Simulation summary

We ran HSE06 on Mg2AsI [R3m] and found that its theoretical minimum direct energy gap is 1.520 eV.
When Y5AlN6 [P-6m2] is calculated with LDA, the theoretical electronic band gap is 0.72 eV.
We ran WC on Cu2PdSn [Fm-3m] and found that its near-Fermi-level density of states (DOS, window half-width ≈ 0.2 eV) is 0.325 states/eV per atom and its ⟨v_F⟩ is 9.888 10⁵ m/s.
We ran HSE06 on ordered Sn0.75Ge0.25S2 [P2/m] and found that its theoretical electronic band gap is 1.75 eV.
We ran PET-OMat-S (machine-learned potential) on Sn3Sb2 [Pn-3m] and found that its V/N is 36.3 A^3/atom.
We ran PBEsol on CoPt2Ni3 [Cm] (+1.6% biaxial strain in the (100) plane) and found that its net spin moment is 0.74 μB/atom.
When ordered Ga0.75Al0.25P0.5As0.5 [Cm] (+1.5% uniaxial strain along [001]) is calculated with PBE, the theoretical electronic band gap is 0.90 eV.
When IrSi [P213] is calculated with r2SCAN, the polycrystalline longitudinal sound velocity is 5.372 km/s, the polycrystalline transverse sound velocity is 2.627 km/s and the θ_D from elastic constants is 370.6 K.